{"compound": "reaction Ni(C₂H₄)(CO)(g) + e⁻ → Ni(C₂H₄)⁺(g) + CO(g) + 2e⁻", "method": "ωB97M-V//ωB97X-D3(BJ)", "remark": "not checked against measurements; unsure, as CCSD(T) disagrees", "thermodynamic energy threshold E_thr at 0 K [eV]": 8.22}
{"compound": "formation of the Zr(OH)⁺/Cl⁻ ion pair in electron collisions with free ZrCl(OH) molecules", "method": "r²SCAN-D4//ωB97X-D3(BJ)", "remark": "not checked against measurements; a ground state's spin is unsure", "thermodynamic energy threshold E_thr at 0 K [eV]": 7.85}
{"compound": "the gas-phase ion-pair formation e⁻ + AlH(NMe2) → AlH⁺ + NMe2⁻ + e⁻", "method": "B2GP-PLYP-D3(BJ)//ωB97X-D3(BJ)", "remark": "not checked against measurements", "thermodynamic energy threshold E_thr at 0 K [eV]": 10.20}
{"compound": "gas-phase electron–CoI₂ collision process yielding the CoI⁺ fragment ion, a neutral I atom and 2 free electrons", "method": "PBE0-D3(BJ)//ωB97X-D3(BJ)", "remark": "not checked against measurements; includes a large, rough spin-orbit shift; an electronic state is unsure", "thermodynamic energy threshold E_thr at 0 K [eV]": 11.12}